Computed values

Ti2TaCo3 (Cm), -2.4% uniaxial strain along [001] by rev-vdW-DF2 → electronic DOS in a window of about ±0.4 eV centered on the Fermi energy 1.004 states/eV per atom
Au2CuSn3 (R-3c), at 1.5 GPa by PBEsol (remark: doubtful: the average over energy may be far from the value at the Fermi level itself, and can even change the other way) → electronic DOS in a window of about ±0.4 eV centered on the Fermi energy 0.344 states/eV per atom